{"formula": "Y-Pd compound Y3Pd2", "sg": "R-3", "xc": "r2SCAN+rVV10", "rigidity modulus [GPa]": 10, "Young's modulus [GPa]": 28}
{"formula": "Ti4CN3", "sg": "R-3m", "xc": "r²SCAN", "V/N [Å³ per atom]": 10}
{"formula": "BaZnBi2", "sg": "I4/mmm", "xc": "r2SCAN+rVV10", "density [g/cc]": 8.15, "E_compound − E_competing phases [meV per atom]": 1, "cohesive energy (E_coh) [eV per atom]": 2.87, "density of states at the Fermi level [per eV per atom]": 0.14, "lab value": "density 7.98 g/cm³ (SrZnBi2 type, single crystal, X-ray density, X-ray diffraction)"}
{"formula": "Mg3TeSe2", "sg": "Immm", "xc": "r2SCAN+rVV10", "incompressibility [GPa]": 61}
{"formula": "CaF2-type CoSi2", "xc": "r²SCAN", "E_form [eV per atom]": -0.4, "lab value": "formation enthalpy -24.6 kcal/mol (298 K)"}
{"formula": "Tb7Cu3Te12", "sg": "P1", "xc": "r²SCAN", "r2SCAN-BTE κl ∥ a at 300 K [W/m·K]": 1.58, "BTE-calculated b-direction phonon thermal conductivity κph at 300 K in r2SCAN [W/m·K]": 1.55, "r2SCAN BTE lattice thermal conductivity along c at 300 K [W/m·K]": 0.86, "phonon mean free path at 50% cumulative lattice thermal conductivity at 300 K (BTE, r2SCAN) [nm]": 48.5, "r2SCAN-BTE orientationally averaged lattice thermal conductivity at 300 K in the isotopically pure limit [W/m·K]": 1.33, "4ph scattering rate Γ_4ph normalised by the total rate for heat-carrying modes at 300 K (BTE with r2SCAN force constants) [%]": 6.6}
{"formula": "HgAg2SiTe4", "sg": "I-42m", "xc": "Boltzmann equation in r2SCAN+rVV10", "off-diagonal fraction κOD/κL at 300 K (BTE, r2SCAN) [%]": 22.77, "ratio of largest to smallest principal lattice thermal conductivity at 300 K from the phonon Boltzmann equation at the r²SCAN level": 1.20, "lowest principal lattice thermal conductivity at 300 K from the phonon Boltzmann equation with r2SCAN force constants [W/m·K]": 0.40, "average phonon broadening relative to mode frequency at 300 K from the BTE with the r2SCAN functional [%]": 7.14, "lattice thermal conductivity (κxx + κyy + κzz)/3 at 300 K (r2SCAN, BTE) [W/m·K]": 0.45}
{"formula": "kotoite-type Mn3B2O6", "xc": "HSE", "thermal-conductivity-weighted median phonon mean free path at 300 K from HSE06 BTE calculations [nm]": 16.7, "four-phonon scattering fraction for heat-carrying phonons at 300 K (BTE, HSE06) [%]": 7.2}
{"formula": "TiSiO4", "sg": "Cmmm", "xc": "HSE", "computed minimum direct band gap [eV]": 2.67}
{"formula": "hafnium vanadium oxide HfV2O6", "sg": "P4_2/mnm", "xc": "r2SCAN+U", "incompressibility [GPa]": 243}
{"formula": "Li2Cs2SiO4", "sg": "P-1", "xc": "HSE", "computed minimum direct band gap [eV]": 5.69}
{"formula": "niobium vanadium indium carbide NbVInC", "sg": "P-3m1", "case": "(10-11)-oriented surface", "xc": "GGA-PBEsol", "surface energy σ [J/m^2]": 2.1}